Simulation summary

ordered Mg0.375Hg0.125Zn0.5S in #156
functional: r²SCAN
remark: doubtful
lattice thermal conductivity parallel to c (300 K): 1.356 W/(m·K)

VW3 in Immm
functional: PBEsol+DMFT
largest paramagnetic-state d-shell local moment at long times: 0.107 Bohr magnetons
largest instantaneous d-shell magnetic moment: 1.784 Bohr magnetons
mass enhancement factor: 1.072

Ca2Pt3Zn in R-3m
functional: HSE06
average DOS within approximately ±0.4 eV of the Fermi level: 0.285 states/eV per atom

LaYCuZn in P4mm
functional: N12
remark: without LO-TO splitting
highest phonon wavenumber at q = 0 (without LO–TO splitting): 149 cm⁻¹